Rh-Pd compound RhPd₅ [P4/mmm], (110)-oriented surface, 5.8 Å thick film by r2SCAN+D3(BJ)-ATM (remark: doubtful) -> near-Fermi-level density of states (DOS, window half-width ≈ 0.2 eV) 2.016 states/eV per atom
Cu₂AgInTiSe₄ [P4̄2m] by DFT (r2SCAN) -> formation energy from the elements -0.56 eV atom⁻¹
SrTeO₄ (strontium tellurate), (100)-oriented film, ~8 Å thick, outermost O replaced by Se by vdW-DF3-opt2 -> electron affinity 5.31 eV
Hf₂SSe₃ [P3m1], neutral V_{S}, supercell of 24 atoms by hybrid DFT (HSE06) (remark: doubtful: the moment doesn't fit the electron count, so bands are partly filled on this k-mesh) -> computed E_gap (HOMO-LUMO) 0.000 eV, total spin moment per cell 1.5 Bohr magnetons, maximum atom-resolved spin moment 0.185 Bohr magnetons
Ti-Mo-Al compound Ti₄MoAl₃ [Cm], neutral V_{Ti} (next to 2 Al, 2 Mo and 8 Ti), pure-element reservoirs, 32-atom supercell by r2SCAN+D3(BJ)-ATM -> defect formation energy 2.75 eV
InGa₄As₄Sb [Cm], (010)-oriented surface, 4.1 Å thick film by hybrid DFT (HSE06) -> computed band gap 2.03 eV
BaNbRhAs₂ (barium niobium rhodium arsenide) [I4̄m2], (100)-oriented surface, 12.2 Å thick film by DFT (PBEsol) -> surface formation energy 1.29 J/m^2
Ti-Au compound TiAu₂ [I4/mmm], Hf_{Ti}, 1 in every 9 substituted by DFT (r2SCAN) -> near-Fermi-level density of states (DOS, window half-width ≈ 0.4 eV) 0.487 states/eV per atom, spin polarization near EF 42.40 %, total spin moment per cell 4.761 Bohr magnetons, maximum atom-resolved spin moment 0.589 Bohr magnetons
Zr₅C₄N [C2/m] by SG4 -> near-Fermi-level density of states (DOS, window half-width ≈ 0.4 eV) 0.181 states/eV per atom
Pt-Cu compound Pt₇Cu [Fm3̄m], Sn_{Cu}, 1 in every 4 substituted by r2SCAN+SOC (remark: doubtful) -> substitution energy E_sub -0.84 eV
Fe-Co-Ni compound Fe₆CoNi₃ [P4mm], Pt_{Ni} (site 3 of 3), with 16.7% platinum by DFT (r2SCAN) -> near-Fermi-level density of states (DOS, window half-width ≈ 0.4 eV) 0.740 states/eV per atom, spin polarization near EF -62.84 %, total spin moment per cell 41.45 Bohr magnetons, maximum atom-resolved spin moment 3.022 Bohr magnetons
SrSiO₃ (strontium metasilicate) [Pm3̄m], S_{O}, 1 in every 24 substituted by DFT (PBEsol) -> substitution energy E_sub 5.65 eV
tetragonal lanthanum orthoniobate, (101)-oriented surface, 4.9 Å thick film by DFT (r2SCAN) -> surface formation energy 0.92 J/m^2
Ti-Zr-Pd compound TiZr₃Pd₂ [P4mm] by HISS -> computed band gap 0.00 eV
SnGeS₂Se₂ [P222] by r2SCAN+D3(BJ) -> conduction-band effective mass 0.58 m₀
Sc₂TiRu₃Si₃ (scandium titanium ruthenium silicide) [Amm2], (010)-oriented surface, 11.6 Å thick film by DFT (PBEsol) -> near-Fermi-level density of states (DOS, window half-width ≈ 0.2 eV) 0.634 states/eV per atom
MgGa₂GeN₄ [I4̄2m], (100)-oriented surface, 4.6 Å thick film by DFT (r2SCAN) -> E_vac − EF 5.84 eV
V-Mn-Ru compound V₂MnRu₃ [P4/mmm], (101)-oriented surface, 5.7 Å thick film by DFT (PBEsol) (remark: not the ground state; doubtful) -> surface formation energy 3.02 J/m^2
AgZnTe₂ (silver zinc telluride), (110)-oriented film, thickness: approx. 9 Å by DFT (r2SCAN) -> E_vac − EF 5.50 eV
La₃PSe₂ [Immm] by r2SCAN+SOC -> formation energy from the elements -2.18 eV atom⁻¹
MgNi2Al [P4/mmm], (110) surface, 6.1 Å film by hybrid DFT (HSE06) -> E_vac − EF 4.35 eV
NaAgTa₂N₄ (sodium silver tantalum nitride) [I4̄] by DFT (PBEsol) -> vL (polycrystal) 4.342 km/s, speed of sound (shear waves, polycrystal) 2.139 km/s, Debye temperature ΘD from the average sound velocity 291.1 K
Nb4WSi3 [I4/mcm], (100) surface, 9.9 Å film by hybrid DFT (HSE06) (remark: doubtful: it includes the strain energy of another functional's geometry) -> surface formation energy 2.79 J/m^2
wurtz-kesterite CZSiS, Sb_{Si}, 1 in every 4 substituted by r2SCAN+D3(BJ) -> computed largest spacing between adjacent energy levels near the Fermi level 1.216 eV, computed E_gap (HOMO-LUMO) 0.206 eV [lab value: undoped Cu2ZnSiS4 (wurtz-stannite, Pmn21): band gap 2.99 eV (indirect, E perpendicular to c, extrapolated to 0 K)]